{"formula": "orthorhombic In₃As₂Sb", "sg": "Cmc2₁", "xc": "DFT (PBEsol)", "bulk modulus [GPa]": 50}
{"formula": "tetragonal NbPd₆Cu", "sg": "P4/mmm", "case": "point defect Fe_Cu, 1 in 4", "xc": "BEEF-vdW", "density of states within about 0.4 eV of the Fermi level [states/eV per atom]": 0.707, "spin polarisation near the Fermi level [%]": -6.20, "net spin moment of the cell [μB]": 4.211, "largest spin moment on one atom [μB]": 3.321}